Calculated properties

compound, system, theory, remark, E_TS relative to the gas-phase reactant [eV]
the reaction MoO2Br2* → MoO2Br* + Br* on Mo(321) precovered with 7.2 CO per nm², 1.11 nm² cell, optB88-vdW//rev-vdW-DF2, "the same calculation in rev-vdW-DF2 missed its lab check on clean surfaces' barriers; the saddle has no imaginary mode on a rigid slab; the layer rearranges into a higher form than its reference, and a lower one may exist", -4.09